Simulation summary

When AuRb5Se3 (space group P-62m, no. 189) is calculated with PET-MAD-S 1.6 (machine-learned potential), the lowest ω_opt(Γ) (< 0 if imaginary) is 16.87 cm-1.